a (011)-oriented CoZr₂Sc surface [Pnma] was studied in RPBE, where its RPBE adsorption energy of O equals -3.10 eV.
Within RPBE, a (0001)-oriented Fe₉Ta₂Tm surface [R3̄m] is found to have a RPBE adsorption energy of O of -1.58 eV, a RPBE adsorption energy of C of 1.35 eV and a carbon adsorption energy minus oxygen adsorption energy calculated with the RPBE functional of 2.93 eV.